Calculated properties

| crystal | case | method | remark | initial-state Ga 1s core-level shift (CLS) from the mean Ga binding energy in the defect-free film [eV] | initial-state contribution to the Ga 1s binding energy shift, referenced to the same atom with no defect present [eV] |
|---|---|---|---|---|---|
| low-density a-InGaZnO₄ (ρ = 5.24 g/cm³) | Ga atom (bonded to 4 O; 3.91 Å from the defect) at an O vacancy holding one H (charge -1; as H on metal; the missing O was bonded to 2 In, 1 Ga and 1 Zn; nearest metals Zn at 1.8 Å, Ga at 1.9 Å, In at 2.0 Å, In at 2.6 Å and In at 3.8 Å) | r2SCAN meta-GGA | not checked against measurements; a learned potential made the glass; it may ionize in a larger cell; metals trap two of the electrons, and in HSE06 such forms are almost never as stable as charge +1; without the cell's charged background, about 0.2 eV higher per unit of positive charge; with the core hole its sign may differ | -0.02 | -0.01 |